Calculated properties

When a (100)-oriented BeZn₃Te₄ surface (#215) (half a layer of Zn termination above 2 Te, from the bulk band edges) is calculated with r²SCAN+rVV10, the ionization potential (IP) is 5.13 eV.
We ran HSE06 hybrid DFT on a (101)-oriented Co2Si-type distrontium germanide surface (Sr termination above SrGe, from the bulk band edges) and found that its ionization potential (IP) is 2.53 eV.
When a (001)-oriented Y₅Gd₁₁O₂₄ surface (#5) (GdO₃ termination above GdY, from the bulk band edges) is calculated with r2SCAN meta-GGA, the ionization potential (IP) is 4.82 eV.
We ran r2SCAN meta-GGA on the (100) surface of Ag2VO2(PO4) (C2/m) (ending in O over O, from the bulk band edges) and found that its ionization potential (IP) is 7.37 eV.
When a (010)-oriented ε-vanadyl phosphate surface (#9) (half a layer of O termination above V, from the bulk band edges) is calculated with r2SCAN meta-GGA, the ionization potential (IP) is 8.78 eV.
We ran HSE06 hybrid DFT on a (001)-oriented SnInBa₂ surface (#11) (Ba termination above Sn, from the bulk band edges) and found that its ionization potential (IP) is 1.85 eV.
We ran HSE06 hybrid DFT on the (110) surface of MgF2 (Pa-3) (ending in F over Mg2F2, from the bulk band edges) and found that its ionization potential (IP) is 10.24 eV.
When the (20-1) surface of Na(CH4ON2)Cl·H2O (C2) (ending in H over HCl, from the bulk band edges) is calculated with HSE06 hybrid DFT, the ionization potential (IP) is 7.71 eV.
When the (10-14) surface of Ag2Nb4O11 (R-3c) (ending in O over Ag, from the bulk band edges) is calculated with HSE06 hybrid DFT, the ionization potential (IP) is 7.39 eV.
When a (010)-oriented PbTl₂GeS₄ surface (#14) (Tl termination above S, 2 S (out of GeS₂), Ge (out of GeS₂), TlPb, S, S, TlPb, Tl, S, GeS₂ and GeS₂, from the bulk band edges) is calculated with HSE06 hybrid DFT, the ionization potential (IP) is 5.94 eV.
We ran HSE06 hybrid DFT on a (110)-oriented perovskite strontium tantalum oxynitride surface (#140) (O termination above Ta₂N₂, from the bulk band edges) and found that its ionization potential (IP) is 6.04 eV.
When a (201)-oriented CuAg₂F₄ surface (#65) (F termination above Ag₂CuF₂, from the bulk band edges) is calculated with r2SCAN meta-GGA, the ionization potential (IP) is 5.85 eV.
When a (001)-oriented ZnBeSi₂As₄ surface (#82) (half a layer of ZnSi termination above 2 As, from the bulk band edges) is calculated with HSE06 hybrid DFT, the ionization potential (IP) is 4.83 eV.
When the (10-10) surface of MgZn4S5 (P3m1) (ending in Mg2Zn3S5 over Zn5S5, from the bulk band edges) is calculated with HSE06 hybrid DFT, the ionization potential (IP) is 6.52 eV.
We ran r2SCAN meta-GGA on a (10-10)-oriented SnZnMgF₆ surface (#149) (half a layer of SnF₂ termination above Mg, from the bulk band edges) and found that its ionization potential (IP) is 6.30 eV.
When a (10-10)-oriented Nb₂Rb₃Br₉ surface (#194) (Br termination above half a layer of Rb and 4 Br, from the bulk band edges) is calculated with HSE06 hybrid DFT, the ionization potential (IP) is 4.82 eV.